First-principles data

formula; case; theory; remark; result
aqueous-phase Si–O bond cleavage by H2O, aided by H3PO4, in the SiO_xN_y model cluster Si(NHSiH3)2(OH)-OSiH3; associative attack at 1 molar etchant, with 3 more water molecules included explicitly; LC-ωPBE-D3(BJ)/SMD//B3LYP-D4; this method missed its lab check; "reactant-complex free energy at 25 °C, referenced to the free reactants 35.8 kJ/mol; G_rel of the 1st TS (forming Si–O bond, 25 °C, zero at separated reactants) 65.8 kJ/mol; free energy of intermediate 1 (adduct) at 25 °C with respect to the separated reactants 29.4 kJ/mol; free energy of intermediate 2 (an adduct) with respect to the isolated reactants at 25 °C 31.4 kJ/mol; free energy of adduct intermediate IM3 with respect to the isolated reactants at 25 °C 49.6 kJ/mol; free energy of the Si–O bond-breaking transition state TS4 relative to the isolated reactants at 25 °C 62.6 kJ/mol"
SiF3–CH3 + F⁻(aq) (Si–C cleavage, low-k OSG cluster model); associative attack at 1 molar etchant, with 2 more water molecules included explicitly; ωB97M-V/SMD//B3LYP-D4; this method missed its lab check; "reactant-complex free energy at 25 °C, referenced to the free reactants 35.4 kJ/mol; ΔG(separated reactants → intermediate adduct) at 25 °C -21.6 kJ/mol; Gibbs energy of the second transition state relative to the separated reactants (Si-O forms, Si-C breaks and H transfer, 25 °C) 108.3 kJ/mol; ΔG(separated reactants → product complex) at 25 °C -122.3 kJ/mol"
aqueous GaF2(H2O)-OGa(OH)2(H2O) + HCl reaction (Ga–O cleavage, Ga2O3 cluster model); extra explicit H2O: 3, etchant: 1 mol/L, preassociated, pathway: metal binds incoming ligand first; r2SCAN-D4/SMD//B3LYP-D4; "this method missed its lab check; includes the metal's uptake of water; the metal may hold too few waters; forms with a further bridge, which can be much lower, were left out"; "reactant-complex free energy at 25 °C, referenced to the free reactants -47.5 kJ/mol; G_rel of the 1st TS (forming Ga–Cl bond, 25 °C, zero at separated reactants) -10.9 kJ/mol; free energy at 25 °C of the intermediate with the bond unbroken and a new non-aqua ligand on the metal centre, relative to the isolated reactants -49.9 kJ/mol; Gibbs free energy of TS2 (Ga–O bond cleavage) relative to the separated reactants at 25 °C -22.4 kJ/mol; ΔG(separated reactants → product complex) at 25 °C -38.9 kJ/mol"
the aqueous cleavage of the Si-F bond of Si(OH)2F-F by acid hydrolysis with H3O⁺; 3 further explicit waters, etchant at 1 mol/L, associative path; DLPNO-CCSD(T)/CBS//B3LYP-D4 plus ωB97M-V/SMD solvation; "this method missed its lab check; probably too high, as the hydronium must stay beside the bond"; "reactant-complex free energy at 25 °C, referenced to the free reactants 34.1 kJ/mol; G_rel of the 1st TS (forming Si–O bond, 25 °C, zero at separated reactants) 61.8 kJ/mol; free energy of intermediate 1 (adduct) at 25 °C with respect to the separated reactants 57.7 kJ/mol; G(TS2, 2 H transfers) − G(separated reactants) at 25 °C 102.1 kJ/mol; free energy of intermediate 2 (an adduct) with respect to the isolated reactants at 25 °C 69.8 kJ/mol; ΔG‡ for Si-F cleavage with H transfer via TS3 measured from the separated reactants at 25 °C 97.2 kJ/mol"
aqueous Ge-H hydrolysis of the SiGe model cluster GeH(SiH3)F-H by H2O; in neat water with 3 additional explicit waters, associative route; ωB97M-V/C-PCM//B3LYP-D4; this method missed its lab check; "reactant-complex free energy at 25 °C, referenced to the free reactants 17.2 kJ/mol; ΔG(separated reactants → intermediate adduct) at 25 °C 15.8 kJ/mol; free-energy change at 25 °C on going from the separated reactants to the second transition state (in which Ge–H breaks and 4 H transfers occur) 142.4 kJ/mol; ΔG(separated reactants → product complex) at 25 °C 4.6 kJ/mol"
the aqueous cleavage of the Nb-N bond of NbO(OH)2-NHNbO(OH)2 (a cluster model of the oxidised surface of a nitride of Nb) by OH⁻; 3 further explicit waters, etchant at 1 mol/L, hydrolysis; ωB97M-V/C-PCM//B3LYP-D4; "this method missed its lab check; includes the metal's uptake of water; the metal may hold too few waters; forms with a further bridge, which can be much lower, were left out"; "reactant-complex free energy at 25 °C, referenced to the free reactants -152.5 kJ/mol; G(TS) − ΣG(isolated reactants) for Nb–N bond cleavage at 25 °C -90.6 kJ/mol; ΔG(separated reactants → product complex) at 25 °C -161.0 kJ/mol"
Si–O bond cleavage by HF in the low-k organosilicate cluster model Si(CH3)2F-OSiH3 in aqueous solution; associative attack at 1 molar etchant, with 3 more water molecules included explicitly; LC-ωPBE-D3(BJ)/SMD//B3LYP-D4; this method missed its lab check; "reactant-complex free energy at 25 °C, referenced to the free reactants 32.1 kJ/mol; Gibbs energy change at 25 °C on going from the separated reactants to transition state 1 (Si-F formation accompanied by 2 H transfers) 66.8 kJ/mol; ΔG(separated reactants → intermediate adduct) at 25 °C 69.8 kJ/mol; Gibbs energy of the Si–O cleavage/H-transfer transition state TS2 at 25 °C relative to the reactants at infinite separation 71.7 kJ/mol; ΔG(separated reactants → product complex) at 25 °C 24.7 kJ/mol"
the aqueous oxidation of the Ge-Si bond of Ge(SiH3)(OH)2-SiH3 (a cluster model of SiGe) by Cl2; 3 further explicit waters, etchant at 1 mol/L, one-step oxidation; PBE0-D3(BJ)/SMD//B3LYP-D4; this method missed its lab check; "reactant-complex free energy at 25 °C, referenced to the free reactants 13.4 kJ/mol; relative free energy of the TS (Ge-Si and Cl-Cl cleavage with Ge-Cl and Si-Cl formation, separated reactants = 0, 25 °C) 55.4 kJ/mol; ΔG(separated reactants → product complex) at 25 °C -348.3 kJ/mol"
OH⁻ attack on the germanium model cluster GeH(GeH3)2-H in water with cleavage of the Ge–H bond; explicit solvation by 6 extra waters, 1 molar etchant, direct channel, not via an adduct; r2SCAN-D4/SMD//B3LYP-D4; this method missed its lab check; "reactant-complex free energy at 25 °C, referenced to the free reactants 28.3 kJ/mol; ΔG(INT) relative to isolated reactants (bond cleaved, new group on central atom, T = 25 °C) 105.4 kJ/mol; TS2 free energy referenced to the free reactants (H-transfer step, T = 25 °C) 100.2 kJ/mol; ΔG(separated reactants → product complex) at 25 °C 16.7 kJ/mol"
the aqueous cleavage of the Ge-Ge bond of Ge(GeH3)3-GeH3 (a cluster model of germanium) by F⁻; 3 further explicit waters, etchant at 1 mol/L, direct path with no adduct; LC-ωPBE-D3(BJ)/SMD//B3LYP-D4; this method missed its lab check; "reactant-complex free energy at 25 °C, referenced to the free reactants 33.6 kJ/mol; ΔG(INT) relative to isolated reactants (bond cleaved, new group on central atom, T = 25 °C) 170.2 kJ/mol; free energy of the second transition state (Ge–O bond formation and hydrogen transfer) with respect to the isolated reactants at 25 °C 185.8 kJ/mol; ΔG(separated reactants → product complex) at 25 °C 91.5 kJ/mol"
splitting of the silicon model compound SiH2(OH)-SiH(SiH3)2 at the Si-Si bond by the F⁻ anion in water; associative attack at 1 molar etchant, with 3 more water molecules included explicitly; ωB97M-V/C-PCM//B3LYP-D4; this method missed its lab check; "reactant-complex free energy at 25 °C, referenced to the free reactants 21.9 kJ/mol; G_rel of the 1st TS (forming Si–F bond, 25 °C, zero at separated reactants) 35.8 kJ/mol; free energy of intermediate 1 (adduct) at 25 °C with respect to the separated reactants 22.4 kJ/mol; ΔG(IM2) relative to isolated reactants (bond cleaved, new group on central atom, T = 25 °C) 10.4 kJ/mol; G(TS3, H transfer) − G(isolated reactants) at 25 °C 24.3 kJ/mol; ΔG(separated reactants → product complex) at 25 °C -59.8 kJ/mol"
aqueous cleavage of the B-N bond of B(OH)2-NHB(NH2)2 (a cluster model of boron nitride) by acid hydrolysis with H3O⁺; associative attack at 1 molar etchant, with 3 more water molecules included explicitly; DLPNO-CCSD(T)/CBS//B3LYP-D4 plus ωB97M-V/SMD solvation; this method missed its lab check; "reactant-complex free energy at 25 °C, referenced to the free reactants -11.6 kJ/mol; G_rel of the 1st TS (forming B–O bond, 25 °C, zero at separated reactants) 37.0 kJ/mol; free energy of intermediate 1 (adduct) at 25 °C with respect to the separated reactants 18.4 kJ/mol; TS2 free energy referenced to the free reactants (H-transfer step, T = 25 °C) 27.5 kJ/mol; free energy of intermediate 2 (an adduct) with respect to the isolated reactants at 25 °C 17.5 kJ/mol; ΔG(separated reactants → product complex) at 25 °C -30.2 kJ/mol"
neutral aqueous hydrolysis of GeH(GeH3)2–SiH3 (a cluster mimicking SiGe) at the Ge–Si bond; model with 3 extra explicit waters, reacting directly in pure water without forming an adduct; PBE0-D3(BJ)/SMD//B3LYP-D4; this method missed its lab check; "reactant-complex free energy at 25 °C, referenced to the free reactants 19.3 kJ/mol; ΔG‡ of the first step (concerted Ge–O formation and Ge–Si cleavage) measured from the separated reactants at 25 °C 203.6 kJ/mol; ΔG(INT) relative to isolated reactants (bond cleaved, new group on central atom, T = 25 °C) 180.4 kJ/mol; ΔG(separated reactants → product complex) at 25 °C 42.7 kJ/mol"
the aqueous cleavage of the Si-F bond of Si(OSiH3)3-F (a cluster model of fluorinated SiO2) by water (helped by HF); 3 further explicit waters, etchant at 1 mol/L, associative path; LC-ωPBE-D3(BJ)/SMD//B3LYP-D4; this method missed its lab check; "reactant-complex free energy at 25 °C, referenced to the free reactants 26.9 kJ/mol; ΔG(separated reactants → intermediate adduct) at 25 °C 67.7 kJ/mol; Gibbs free energy of TS2 (Si–F bond cleavage) relative to the separated reactants at 25 °C 82.5 kJ/mol; ΔG(separated reactants → product complex) at 25 °C 42.5 kJ/mol"
the aqueous cleavage of the Si-O bond of SiH(OSiH3)2-OSiH3 (a cluster model of hydrogen silsesquioxane) by OH⁻; 3 further explicit waters, etchant at 1 mol/L, associative path; PBE0-D3(BJ)/SMD//B3LYP-D4; this method missed its lab check; "reactant-complex free energy at 25 °C, referenced to the free reactants 44.3 kJ/mol; Gibbs free energy difference ΔG at 25 °C of transition state 1 (Si-O formation accompanied by H transfer) with respect to the sum of the isolated reactants 44.0 kJ/mol; ΔG(separated reactants → intermediate adduct) at 25 °C 8.5 kJ/mol; Gibbs free energy of TS2 (Si–O bond cleavage) relative to the separated reactants at 25 °C 32.0 kJ/mol; ΔG(separated reactants → product complex) at 25 °C -10.3 kJ/mol"
aqueous oxidation of the Si-Ge bond of SiH-Ge at a corner of a ten-atom cage cut from silicon and capped with H, as on a (111) face, with Si elsewhere (a cluster model of SiGe) by H2O2; with 3 extra water molecules treated explicitly, 1 mol L⁻¹ etchant, oxidation via a multistep mechanism; PBE0-D3(BJ)/SMD//B3LYP-D4; this method missed its lab check; "reactant-complex free energy at 25 °C, referenced to the free reactants 28.0 kJ/mol; ΔG(separated reactants → intermediate adduct) at 25 °C 95.1 kJ/mol; G(TS2) − G(separated reactants) at 25 °C (TS2: Ge–O formation, Si–Ge and O–O cleavage, H transfer) 123.2 kJ/mol; ΔG(separated reactants → product complex) at 25 °C -356.4 kJ/mol"